DFT results

Crystal	Symmetry	System	Theory	Result
NbTi2MoS8	P-6m2	+1.6% uniaxial strain along [11-20]	GFN1-xTB (tight binding)	density of states within about 0.4 eV of the Fermi energy 0.630 states/eV per atom; strain energy per atom 1.573 meV per atom; applied uniaxial stress (σ > 0 for tension) 1.690 GPa
NbSiO4	P2	-	revTPSS	density of states within about 0.4 eV of the Fermi energy 0.323 states/eV per atom
Ga4Al2N3P3	Cm	-	PBEsol	density of states within about 0.4 eV of the Fermi energy 0.029 states/eV per atom
V4InC3	P63/mmc	+1.5% biaxial strain in the (0001) plane	PW91	density of states within about 0.4 eV of the Fermi energy 0.533 states/eV per atom
Zr3Co2Ni2Si5	Pmm2	-	AM05	density of states within about 0.4 eV of the Fermi energy 0.391 states/eV per atom
NbRe3S4Se4	Pm	-	AM05	density of states within about 0.4 eV of the Fermi energy 0.219 states/eV per atom
IrAl2	P4/mmm	-	revPBE	density of states within about 0.4 eV of the Fermi energy 0.321 states/eV per atom
Al8C3N4	R-3m	at 10 GPa	PBE	density of states within about 0.4 eV of the Fermi energy 0.095 states/eV per atom
CoNi3Si2	Pmc2_1	-	LDA	density of states within about 0.4 eV of the Fermi energy 0.493 states/eV per atom
Ta2NbCo9	P-3m1	at 7.5 GPa	revTPSS	density of states within about 0.4 eV of the Fermi energy 0.894 states/eV per atom
GeSe	P6_3/mmc	-	vdW-DF-cx	density of states within about 0.4 eV of the Fermi energy 0.133 states/eV per atom; energy relative to the rock-salt phase 72.14 meV per atom
Ta2NbWO8	C2/m	C2/m order	PBEsol	density of states within about 0.4 eV of the Fermi energy 0.453 states/eV per atom